First-principles data

Compound  Space group  System  Method  Remark  Result  expt.
Ca4FeTaO8  Cmmm  -  GGA-PBEsol  doubtful  near-Fermi-level density of states (DOS, window half-width ≈ 0.4 eV) 0.248 states/eV per atom; spin polarization near EF -98.37 %  -
Ga3B3N4Sb2  P3m1  -  optB88-vdW  -  near-Fermi-level density of states (DOS, window half-width ≈ 0.4 eV) 0.183 states/eV per atom  -
Fe3Pt6Ni2Ag  C2/m  -2.4% isotropic strain within the (010) plane  GGA-PBE  -  near-Fermi-level density of states (DOS, window half-width ≈ 0.4 eV) 0.900 states/eV per atom; spin polarization near EF -49.66 %; largest single-site spin moment (m_max) 3.171 μ_B; strain energy 18.66 meV per atom; average of the two in-plane principal stresses (tension taken as positive) -8.560 GPa  -
Ti3V2Si3  P63/mcm  +3% isotropic strain within the (10-10) plane  r2SCAN meta-GGA  -  near-Fermi-level density of states (DOS, window half-width ≈ 0.4 eV) 0.642 states/eV per atom; strain energy 23.73 meV per atom; average of the two in-plane principal stresses (tension taken as positive) 8.911 GPa  -
BaScIr6Si4  P6/mmm  P = 6 GPa  DFT-LDA  doubtful  near-Fermi-level density of states (DOS, window half-width ≈ 0.4 eV) 0.330 states/eV per atom  -
HfZr2N3  Cmcm  -  LAK  -  near-Fermi-level density of states (DOS, window half-width ≈ 0.4 eV) 0.299 states/eV per atom  -
W3MoSi8  C2/m  +3% isotropic strain within the (001) plane  GGA-PBEsol  -  near-Fermi-level density of states (DOS, window half-width ≈ 0.4 eV) 0.141 states/eV per atom; strain energy 36.99 meV per atom; average of the two in-plane principal stresses (tension taken as positive) 13.98 GPa  -
Hf3Mo3C2N4  P-3m1  -  GGA-PBE  -  near-Fermi-level density of states (DOS, window half-width ≈ 0.4 eV) 0.445 states/eV per atom  -
Lu2Bi2AsCl  P3m1  P = 4 GPa  LDA+SOC  -  near-Fermi-level density of states (DOS, window half-width ≈ 0.4 eV) 0.649 states/eV per atom  -
IrCoCu4Al6  P2/m  at 12 GPa  GGA-PBEsol  -  near-Fermi-level density of states (DOS, window half-width ≈ 0.4 eV) 0.328 states/eV per atom  -
Mo3SnS8  Imm2  +1.5% biaxial strain in the (010) plane  GFN1-xTB (tight binding)  -  near-Fermi-level density of states (DOS, window half-width ≈ 0.4 eV) 0.196 states/eV per atom  -
GeSi2C2Sn  P3m1  ε_[11-20] = +1.6%, uniaxial  RPBE  -  near-Fermi-level density of states (DOS, window half-width ≈ 0.4 eV) 0.125 states/eV per atom  -
Ti3Ta3C4Si2  P3m1  +1.5% isotropic strain within the (10-10) plane  GGA-PBEsol  -  near-Fermi-level density of states (DOS, window half-width ≈ 0.4 eV) 0.383 states/eV per atom; strain energy 6.748 meV per atom; average of the two in-plane principal stresses (tension taken as positive) 5.636 GPa  -
RuCoPtSi6  Fmm2  -  GGA-PBEsol  -  near-Fermi-level density of states (DOS, window half-width ≈ 0.4 eV) 0.379 states/eV per atom  -
Sr3FeN3  P63/m  -  GGA-PBEsol  not the ground state  near-Fermi-level density of states (DOS, window half-width ≈ 0.4 eV) 0.332 states/eV per atom; spin polarization near EF 6.17 %; largest single-site spin moment (m_max) 1.460 μ_B  -
InRuSn4  I4/mcm  -  r2SCAN meta-GGA  -  near-Fermi-level density of states (DOS, window half-width ≈ 0.4 eV) 0.492 states/eV per atom; Hill-averaged shear modulus GH 17.24 GPa; Hill Young's modulus EH 47.98 GPa; elastic stiffness constant C11 122.8 GPa; elastic stiffness constant C12 41.38 GPa; elastic stiffness constant C13 52.53 GPa  -
LiLaP2O7  I-4m2  -  DFT-LDA  doubtful  near-Fermi-level density of states (DOS, window half-width ≈ 0.4 eV) 0.050 states/eV per atom  -
Co2Ge  Pnma  ε_[100] = -0.75%, uniaxial  GGA-PBE  -  near-Fermi-level density of states (DOS, window half-width ≈ 0.4 eV) 1.018 states/eV per atom; spin polarization near EF -29.04 %; largest single-site spin moment (m_max) 0.772 μ_B; strain energy 0.475 meV per atom; uniaxial normal stress (compression negative) -1.651 GPa  -
InB7N7P  Imm2  -  PBE+D3(BJ)  -  near-Fermi-level density of states (DOS, window half-width ≈ 0.4 eV) 0.076 states/eV per atom  -
TaNb2N3  Pmn21  +1.6% biaxial strain in (001), no Poisson relaxation  GGA-PBE  -  near-Fermi-level density of states (DOS, window half-width ≈ 0.4 eV) 0.101 states/eV per atom; strain energy 13.49 meV per atom; average of the two in-plane principal stresses (tension taken as positive) 12.13 GPa  -
Cu6FeGeS8  F-43m  -  SCAN  -  near-Fermi-level density of states (DOS, window half-width ≈ 0.4 eV) 0.422 states/eV per atom; spin polarization near EF 31.19 %; largest single-site spin moment (m_max) 3.193 μ_B  -
Ti8C5  R-3m  -1.2% biaxial strain in the (0001) plane  GGA-PBE  -  near-Fermi-level density of states (DOS, window half-width ≈ 0.4 eV) 0.506 states/eV per atom; strain energy 5.651 meV per atom; average of the two in-plane principal stresses (tension taken as positive) -5.163 GPa  -
TaNbN2  P-6  -  RPBE  -  near-Fermi-level density of states (DOS, window half-width ≈ 0.4 eV) 0.129 states/eV per atom  -
Fe  I4/mmm  -  GGA-PBE  -  near-Fermi-level density of states (DOS, window half-width ≈ 0.4 eV) 1.259 states/eV per atom; largest single-site spin moment (m_max) 1.548 μ_B  Fe (fcc, Fm-3m): ordered moment 0.7 μB (for Fe, metastable fcc phase)
Re2Mo2SSe7  P3m1  -  PBE+D3(BJ)  -  near-Fermi-level density of states (DOS, window half-width ≈ 0.4 eV) 0.475 states/eV per atom  -
NbW2MoSe8  Imm2  +2.25% biaxial strain in (010), no Poisson relaxation  r2SCAN meta-GGA  doubtful  near-Fermi-level density of states (DOS, window half-width ≈ 0.4 eV) 0.258 states/eV per atom  -
Be2NiZnAl2  Pm  P = 4 GPa  GGA-PBE  -  near-Fermi-level density of states (DOS, window half-width ≈ 0.4 eV) 0.317 states/eV per atom  -
Ba4Bi3  I-43d  -1.5% isotropic strain within the (111) plane  r2SCAN meta-GGA  doubtful  near-Fermi-level density of states (DOS, window half-width ≈ 0.4 eV) 0.621 states/eV per atom  -
MoReS4  P-3m1  -  GGA-PBEsol  -  near-Fermi-level density of states (DOS, window half-width ≈ 0.4 eV) 0.449 states/eV per atom  -
RuCoIr2Si8  P2/m  -  r2SCAN meta-GGA  -  near-Fermi-level density of states (DOS, window half-width ≈ 0.4 eV) 0.388 states/eV per atom  -
CoPdNi2Si8  Cm  P = 3 GPa  GGA-PBEsol  -  near-Fermi-level density of states (DOS, window half-width ≈ 0.4 eV) 0.212 states/eV per atom  -
MnFe2Ni9  Cmmm  +0.8% isotropic strain within the (001) plane  GGA-PBEsol  -  near-Fermi-level density of states (DOS, window half-width ≈ 0.4 eV) 0.829 states/eV per atom; spin polarization near EF -34.96 %; largest single-site spin moment (m_max) 3.243 μ_B; strain energy 1.104 meV per atom; average of the two in-plane principal stresses (tension taken as positive) 2.114 GPa  -